First-principles data

bare Cu(111) vs. methylated amorphous SiO2 standing in for SiOCH, σ(Si-CH3) = 2.8 nm⁻², σ(OH) = 1.4 nm⁻², initial uptake of RuO4 with no inhibitor, precursor at 10 Pa; transition-state theory on optB88-vdW//r²SCAN+rVV10 (no better than guessing on published processes) (remark: r2SCAN+rVV10 missed its lab check on sticking probabilities; first steps on ideal surfaces, not a film's selectivity; one patch of a glass that a learned potential made; the slab may have a lower form; this approach missed its lab check on selectivity; uptake on Cu(111) may be too high; uptake on SiOCH may be too low); base-10 logarithm of the uptake rate on Cu(111) relative to SiOCH at 150 °C: 12.0; base-10 logarithm of the uptake rate on Cu(111) relative to SiOCH at 250 °C: 10.5; base-10 logarithm of the uptake rate on Cu(111) relative to SiOCH at 350 °C: 9.5